Simulation summary

| formula | space group | theory | result |
|---|---|---|---|
| Li2V5F12 | P-3 | r²SCAN+rVV10 | volume 11.6 Å³/atom |
| UCoNiSi2 | P4/nmm | r²SCAN | computed band gap 0.00 eV |
| SrS2 | I4/mcm, tetragonal | r²SCAN+rVV10 | volume 23.6 Å³/atom |
| Cs2BaEuI6 | P3 | PBE | formation energy -1.65 eV/atom |
| SrCsI3 | Cmcm, orthorhombic | vdW-DF3-opt2 | magnetic moment 0.00 μB/atom |
| botallackite (Cu2O3H3Cl) | - | HSE06 | computed band gap 3.54 eV |
| BiKF4 | P21, monoclinic | r²SCAN | formation energy -2.77 eV/atom |
| NbCsBr6 | F-43m, cubic | r²SCAN | magnetic moment 0.00 μB/atom |